DFT results

amorphous InGaZnO4 (cooled at 270 K/ps), Zn atom (bonded to 5 O; 2.93 Å from the defect) at interstitial H (charge +1; as a hydroxyl; nearest metals Ga at 2.5 Å, Ga at 2.6 Å, Ga at 2.7 Å, In at 2.8 Å and Zn at 2.8 Å)
functional: DFT-r2SCAN
remark: not checked against measurements; a learned potential made the glass; without the cell's charged background, about 0.2 eV higher per unit of positive charge; with the core hole its sign may differ
initial-state Zn 1s binding energy relative to the average for zinc in the defect-free film: -0.15 eV
change in the atom's initial-state Zn 1s binding energy on introducing the defect: 0.02 eV